Computed values

When Cl on O's site next to Zn on Al's site in α-Al2O3 (space group R-3c) (charge +1, spin 1/2, about C1 symmetry, nucleus: O with 3 Al at 1.87 to 2.03 Å, with the most spin) is calculated with DD-PBE0 on HSE06 geometries, the isotropic ¹⁷O hyperfine constant A_iso is -59.1 MHz, the A_dip(¹⁷O) (A∥ = A_iso + 2A_dip) is -122 MHz, the ¹⁷O quadrupole coupling constant is -12.9 MHz and the Voronoi atomic spin population ρ is 0.783 electrons.